Formula  Case  Theory  DOS within ~0.2 eV of EF [states/eV per atom]
NiCu4  (001)-oriented film, ≈11-Å-thick layer, film plane {311} in the underlying cubic frame  WC  0.505